DFT results

reaction intermediate of HfI$_{4}$ + BCl$_{3}$ → HfClI$_{3}$ + BCl$_{2}$I (ligand exchange, gas phase), S = 0, new bonds formed and old bonds not yet broken by ωB97X-D3(BJ) -> distance between the B and I atoms that become bonded in the reaction 2.26 Å, Mayer bond order (MBO) of the B–I bond created during the reaction 0.90